Simulation summary

wz-AlN with a cation-site Nd concentration of 4.17%, zero stress, one Al46Nd2N48 SQS supercell, coherent switching path through the planar layered-hexagonal structure by HSE06 on r2SCAN+rVV10 geometries (remark: 4f levels left out) → theoretical band gap Eg (at the transition state) 4.26 eV
reaction Hf(NH3)Cp2Cl2* → Hf(NH2)Cp2Cl2* + H* on Hf/N-terminated HfN(100) by RPBE//rev-vdW-DF2 (remark: the barrier may be far too high, as the path may not begin at the reactant's lowest pose; only an estimate, as no saddle converged) → activation energy from the adsorbed reactant 0.92 eV
phosphorus-doped oxide (PSG) with 1 P per 8 Si (Si32P4O74 cell), reaction Si-O + CH3OH → Si-OCH3 + H-O of one molecule with one Si-O bond, one typical bond, r = 1.61 Å, θ(Si–O–Si) = 162°, nearest neighbors of attacked Si: 4 O, of leaving O: 2 Si by r2SCAN+rVV10 (remark: not checked against measurements; the glass is a bond-switching model) → energy of the pre-reaction complex relative to the gas-phase molecule and the bare glass -0.53 eV
amorphous In-Ga-Zn-O (In:Ga:Zn = 1:4:1), O atom (bonded to 1 In, 1 Ga and 1 Zn; 3.39 Å from the defect) at an O vacancy (charge +2; the missing O was bonded to 3 Ga; nearest metals Ga at 1.7 Å, Ga at 2.3 Å, Ga at 2.3 Å, Ga at 3.4 Å and Ga at 3.6 Å) by r2SCAN (remark: such values missed their lab check; a learned potential made the glass) → oxygen-17 quadrupolar coupling C_Q 4.92 MHz, asymmetry parameter of the nuclear quadrupole interaction 0.56
ZnO(0001) (wurtzite, hydroxylated, 5.6 bridging OH/nm²), surface O atom (bonded to Zn, and to Sn of the adsorbate; 0.7 Å above the adsorbate-free surface's top heavy atom) beside the adsorbed product of the step O-SnMe(NMe2)2* + H2O → O-SnMe(NMe2)(OH)* + HNMe2 (earlier: SnMe(NMe2)3 binds at O-H and loses NMe2 as HNMe2), adsorbed at a surface density of 0.92 × 10¹⁴ per cm² by HSE06 ΔSCF on r2SCAN+rVV10 geometries (remark: its lab check passed, but had no case like this; the slab has an unscreened polarization field; the slab's own field lowers the top's lines by roughly 0.2 eV against the substrate's; the product may have lower forms) → binding energy Eb of the oxygen 1s level with respect to the vacuum level of the surface without adsorbates (calibrated to one measured line) 531.97 eV, O 1s binding energy shift relative to the substrate peak -1.15 eV
amorphous Ga-Zn-O with Ga:Zn = 5:1, O atom (bonded to 3 Ga; 3.75 Å from the defect) at an O vacancy holding two H (charge 0; as two H on metals; the missing O was bonded to 3 Ga; nearest metals Ga at 1.7 Å, Ga at 1.9 Å, Ga at 2.0 Å, Ga at 3.2 Å and Zn at 3.2 Å) by r2SCAN (remark: such values missed their lab check; a learned potential made the glass; includes a lasting rearrangement of the glass) → oxygen-17 quadrupolar coupling C_Q 5.00 MHz, asymmetry parameter of the nuclear quadrupole interaction 0.17
monoclinic ZrO2 (P21/c), Ga on Zr's site next to N on O's site, charge +3, at a 3-fold site of O, C1 symmetry, atom: the defect's N, with 2 O, 1 Ga and 1 Zr as neighbours by r2SCAN → largest principal self-force constant with all other atoms frozen 50.4 eV/Å², on-site force constant along the intermediate principal axis (all other atoms fixed) 32.9 eV/Å², minimum principal value of the onsite force-constant tensor Φii (all other atoms clamped) 9.16 eV/Å²
reaction Rh(acac)(cod)(g) → Rh(s) + Hacac(g) + 4 C2H2(g) + 3/2 H2(g), Hacac: acetylacetone (enol), acac: acetylacetonate, cod: 1,5-cyclooctadiene by r2SCAN+rVV10//rev-vdW-DF2 (remark: this method missed its lab check, putting depositions too far uphill) → electronic contribution to the reaction energy 10.51 eV, Gibbs reaction energy at 200 °C, all gases at 1 bar each 5.35 eV, Gibbs reaction energy at 300 °C, all gases at 1 bar each 4.43 eV, Gibbs reaction energy at 400 °C, all gases at 1 bar each 3.51 eV
rutile TiO2 (#136), Mo atom occupying a Ti lattice site (Mo_Ti), charge +1, spin 1/2, about Cs symmetry, nucleus: Ti with 6 O at 1.93 to 2.01 Å, 3.61 Å from the atom with the most spin, mean of 2 alike by r2SCAN on HSE06 geometries (remark: not checked against measurements; its structure isn't quite that of the measured centre) → quadrupole coupling constant eQV_zz/h for titanium-47 -17.8 MHz
ordered Hf0.5Zr0.5O2 (#7), Ti–Sc defect pair (Ti_Hf–Sc_Hf), polar orthorhombic phase, Hf and Zr in alternate (001) planes, charge 0, spin 1/2, about C1 symmetry, nucleus: Hf with 7 O at 2.02 to 2.41 Å, 4.68 Å from the atom with the most spin by PBEsol on HSE06 geometries (remark: hardly checked against measurements for such a metal; a lower, rearranged state exists; the isotropic part lacks core polarization) → Hf-177 isotropic HFCC -0.71 MHz, dipolar ¹⁷⁷Hf hyperfine coupling constant T (A∥ = a_iso + 2T) 1.02 MHz
amorphous In-Ga-Zn-O (In:Ga:Zn = 2:3:1), O atom (bonded to 1 In and 2 Ga; 3.72 Å from the defect) at interstitial H (charge -1; as H on metal; nearest metals Ga at 1.5 Å, Ga at 2.5 Å, Ga at 2.7 Å, In at 2.9 Å and In at 3.2 Å) by LAK on r2SCAN geometries (remark: such values missed their lab check; a learned potential made the glass; usually not the lowest form at this charge) → oxygen-17 quadrupolar coupling C_Q 5.34 MHz
amorphous Al2O3 with 7.2 F per nm², surface F atom (bonded to Al, and to Al of the adsorbate; 0.3 Å above the adsorbate-free surface's top heavy atom) beside intact adsorbed AlMe2(OiPr), coverage 0.90 per nm² by r2SCAN on r2SCAN+rVV10 geometries (remark: one small patch, and a learned potential made the glass; the surface is metastable, as it has a lower form; a bond of the surface opens) → ground-state partial charge on F from Bader analysis -0.89 e, q_Bader(F) with the core hole (hole charge included) -0.06 e